Calculated properties

Task: estimate the HSE06 hybrid DFT result for a P atom occupying an Al lattice site (PAl) in aluminium nitride (M$_{tot}$ = 1 μ_B at q = +1, M$_{tot}$ = 0 μ_B at q = 0, metastable state at q = 0) (remark: one charge is never the lowest (negative U); the carrier changes its orbital on the way; one vibration describes it poorly; such barriers missed their lab check, and real ones can be far lower).
Answer: Marcus activation energy for electron capture by the defect in charge state +1 0.00 eV and Marcus barrier for hole capture in charge state 0 0.22 eV

Task: estimate the r2SCAN + T-matrix and Boltzmann transport result for Mg at an interstitial site ($\mathrm{Mg_{i}}$) in c-boron nitride (electrically neutral, 1x10^20 defects/cc) (remark: this method missed its lab check).
Answer: k$_L$ (T = 200 K) 422 W/(m·K), k$_L$ (T = 400 K) 210 W/(m·K) and k$_L$ (T = 600 K) 182 W/(m·K)

Task: estimate the ωB97M-V/SMD//B3LYP-D4 result for aqueous-phase Ge-O bond scission by HF in the SiGe oxide model cluster Ge(OH)$_3$-OSiH$_3$ (microsolvated by 2 extra waters, 1 mol/L etchant, associative route) (remark: this method missed its lab check).
Answer: Gibbs free energy of the reactant complex relative to the separated reactants at 25 °C 24.8 kJ mol⁻¹, ΔG$_{TS1}$ referenced to the separate reactants (Ge–F bond making and H transfer, T = 25 °C) 36.0 kJ mol⁻¹, ΔG of the first intermediate (adduct) vs. separated reactants at 25 °C 29.5 kJ mol⁻¹, G(INT2, adduct) − G(separated reactants) at 25 °C 21.8 kJ mol⁻¹, ΔG‡ for Ge-O bond cleavage via TS3 measured from the separated reactants at 25 °C 26.2 kJ mol⁻¹ and relative free energy of the product complex (PC) at 25 °C, with the sum of the isolated reactants set to zero 22.3 kJ mol⁻¹

Q: What does transition-state theory on RPBE//r2SCAN+rVV10 give for the reaction H2Se(g) → SeH* + H* (dissociative adsorption; SeH goes to the Ga atom and H to the As atom) at two bonded surface atoms (bare Ga and bare As) on adsorbate-free GaAs(110) (A = 1.35 nm² per surface cell) (remark: r2SCAN+rVV10 missed its lab check on barriers)?
A: The log10 r (r in s⁻¹ per free site), from the gas phase at 1 Torr and 400 °C is -1.6, the log10 r (r in s⁻¹ per free site), from the gas phase at 1 Torr and 550 °C is -0.8, the log10 r (r in s⁻¹ per free site), from the gas phase at 1 Torr and 700 °C is -0.3 and the log10 of the rate coefficient in s⁻¹ for crossing the barrier out of the adsorbed state at 400 °C is 7.8.